1. cubic ruthenium aluminide in No. 221, freestanding 0.78 nm thick membrane with (111) surface orientation, made, 9 atomic layers thick, Al-terminated top and bottom, current in the [101̄] direction at 300 K: r2SCAN (remark: not checked against measurements) ballistic conductance per width 4.96 G₀/nm, ballistic conductance per cross-sectional area 0.496 ×10¹⁵ S/m², ratio to the bulk's ballistic conductance per area 0.364, ratio to the bulk's conductivity (at the same constant relaxation time) 0.192
2. Si₂₇C₁₈O₄₅H₅₄ model of organosilicate glass (SiCOH) with a methyl-to-silicon ratio of 2:3, reaction Si-CH3 + HCl → Si-Cl + CH4 of one molecule with one Si-CH3 bond, at one 1.85 Å bond picked for a low product, with the attacked Si bonded to 3 O and 1 C, and the leaving C to 3 H and 1 Si at angles of 111°, 111° and 111° to the bond, in the product: r2SCAN+rVV10 (remark: the glass is a bond-switching model) distance from the attacked Si to the molecule's Cl 2.05 Å
3. clean (001) surface of silicon with 2×1 periodicity, reaction SnH4(g) → SnH3* + H* (dissociative adsorption) at the two atoms of one dimer (bare Si and bare Si), A = 2.36 nm² per surface cell: r2SCAN+rVV10 (remark: this method missed its lab check on barriers; a barrierless path may exist) activation barrier (from the adsorbed state) 0.01 eV, transition-state energy (relative to the separated reactants) -0.69 eV, reverse barrier 1.91 eV
4. reaction Rh(hfac)(CO)2(g) + 9/2 HCHO(g) → Rh(s) + 3/2 C2H2(g) + 17/2 CO(g) + 1/2 H2(g) + 6 HF(g), hfac: hexafluoroacetylacetonate: CCSD(T) with measured sublimation enthalpies reaction enthalpy at 298 K 1.15 eV
5. polar orthorhombic ZrO₂ whose cation sites are 12.5% Y and 6.25% Ti, with 3.12% of the O sites vacant to compensate, cell and ions relaxed to zero stress, single Zr₂₆Y₄Ti₂O₆₂ SQS cell: r2SCAN+rVV10 (remark: the polar phase is strongly distorted) mean Bader charge of Y 2.25 e, mean Bader charge of Zr 2.68 e, mean Bader charge of Ti 2.33 e, mean Bader charge of O -1.34 e
6. amorphous Al₂O₃ surface with an OH density of 7.2 nm⁻², reaction [CHO2]* + Mo(CO)6 → [CHO2]Mo(CO)5* + CO at a full inhibitor layer of HCOOH (bound by HCOOH + OH* → CHO2* + H2O; 4.5 per nm²), A = 1.11 nm² per cell: r2SCAN+rVV10 (remark: not checked against measurements; one patch of a glass that a learned potential made; the slab has a lower form) transition-state energy (relative to the separated reactants) 0.74 eV, activation barrier (from the adsorbed state) 1.33 eV, reaction energy (from the separated reactants to the adsorbed products) 0.19 eV, reaction energy (from the separated reactants to the separated products) 0.30 eV
7. cubic cobalt disilicide in No. 225, interstitial Mn atom (Mnᵢ): optB86b-vdW on r2SCAN geometries (remark: not checked against measurements) solution energy (against bulk Mn) -0.57 eV
8. gas-phase reaction Ru(cyclo[CHCHCHCHN])(EtCp) + Si(OH)4 → Ru(cyclo[CHCHCHCHN])(OSi(OH)3) + EtCpH, second reactant: a molecular model of a silanol, in a model with no Si-H; surface modeled: silica; EtCpH: 1-ethylcyclopentadiene: r2SCAN-D4//ωB97X-D3(BJ) (remark: not checked against measurements; the saddle lies below the separated products) activation enthalpy at 298 K (from separated reactants, singlet path) 138.2 kJ/mol
9. hydrogen-occupied oxygen vacancy (one H) in a-In-Ga-Zn-O, metal atomic ratio In:Ga:Zn = 2:1:2, mean across sites: r2SCAN (remark: a learned potential made the glass; not checked against measurements) lowest single-hop barrier (charge +1, H moves among the metals) 1.72 eV
10. Br⁻ formation from gaseous TaCl₃Br₂ by electron-induced ion-pair dissociation, leaving TaCl₃Br⁺: ωB97M-V//ωB97X-D3(BJ) (remark: not checked against measurements) thermochemical threshold energy at 0 K 6.69 eV
11. rock salt-type Al₀.₆₇Sc₀.₃₃N:Lu (12.5% of cations), cell and ions relaxed to zero stress, single Al₂₆Sc₁₆Lu₆N₄₈ SQS cell: PBEsol (remark: not checked against measurements) lattice constant a 4.309 Å
12. amorphous Si3N4 with 4.3 NH2 and 4.3 NH per nm², reaction N-H* + MoO2Cl2 → N-MoO2Cl* + HCl at a full inhibitor layer of acetic acid (bound by AcOH + NH2* → C2H3O2* + NH3; 4.3 per nm²), 1.16 nm² cell, gas at 10 Pa: transition-state theory on rev-vdW-DF2//r2SCAN+rVV10 (remark: not checked against measurements; its edge-sharing tetrahedra may be unusually reactive; one patch of a glass that a learned potential made; the slab has a lower form; with estimated vibrations) Arrhenius activation energy of the reaction from the adsorbed state (400 °C) 1.45 eV, log10 of the rate constant of the reaction from the adsorbed state in s⁻¹ (400 °C) 2.4, log10 of the reverse rate constant in s⁻¹ (400 °C) 7.5, Arrhenius activation energy of desorption of the gaseous product (400 °C) 0.27 eV, log10 of the rate constant of desorption of the gaseous product in s⁻¹ (400 °C) 13.0, log10 of the reaction probability per collision (400 °C) -9.0
13. 3C-silicon carbide, Pd incorporated on the C sublattice (Pd_C), defect charge +2, carrier-phonon scattering not included: PBEsol (partly with r2SCAN force constants) + T-matrix and Boltzmann transport (remark: the same calculation in r2SCAN missed its lab check on dopants that give free carriers; the defect's scattering is probably a little low; may not be converged in the phonon mesh; from a small supercell, whose images affect the defect strongly) lattice thermal conductivity at 300 K (1e17 defects/cm³) 482 W/(m K), lattice thermal conductivity at 300 K (1e18 defects/cm³) 470 W/(m K), lattice thermal conductivity at 300 K (1e19 defects/cm³) 397 W/(m K), lattice thermal conductivity at 300 K (1e20 defects/cm³) 187 W/(m K)
14. amorphous SiO₂ surface with an OH density of 4.1 nm⁻², reaction O-H* + HfCpCl3 → O-HfCl3* + CpH (HfCpCl3 = trichloro(cyclopentadienyl)hafnium), A = 1.45 nm² per cell: ωB97M-V//r2SCAN+rVV10 (remark: r2SCAN+rVV10 missed its lab check on barriers; one patch of a glass that a learned potential made; the adsorbed and transition states count from slightly different forms of the surface; the reference surface relaxed to a lower form; the slab has a lower form) activation barrier (from the adsorbed state) 1.41 eV
15. BCl₃ precursor or reactant on an unpassivated monoclinic HfO₂(001) surface, undissociated, 0.95 molecules/nm²: r2SCAN+rVV10 (remark: not checked against measurements; the surface is metastable, as it has a lower form; at best metastable, as a reacted form is lower in r2SCAN+rVV10; a bond of the surface opens) adsorption energy (negative if bound) -3.03 eV
16. Mo(PF₃)₄(ads) → Mo(PF₃)₃(ads) + PF₃(ads) on Si-terminated t-MoSi₂(112): rev-vdW-DF2 (remark: this method puts whole depositions too far uphill; the surface itself rearranges) reaction energy (each species adsorbed separately) -0.57 eV